Simulation summary

[DFT-r2SCAN] HfC [Fm-3m], Cl trapped at a vacancy of Hf, Cl next to 5 Hf and 5 C, host C displaced off the lattice sites: nearest Cl–Hf separation = 2.49 Å, nearest Cl–C separation = 2.97 Å, distance from Cl to the nearest ideal C lattice site (vacant) = 0.27 Å, shortest Cl–V_Hf distance = 2.1 Å